compound & theory & remark & total dielectric constant (electronic + ionic) \\
\hline
Si$_{0.95}$Al$_{0.05}$O$_{1.2}$N$_{0.52}$ glass & r2SCAN & a learned potential made the glass & 5.10 \\
amorphous Al48Si30B22 oxide & r2SCAN & a learned potential made the glass & 5.30 \\